Calculated properties

Pt8Ag (I4/mmm, #139) was studied in DFT (LDA), where its density of states within about 0.2 eV of the Fermi energy equals 1.166 states/eV per atom.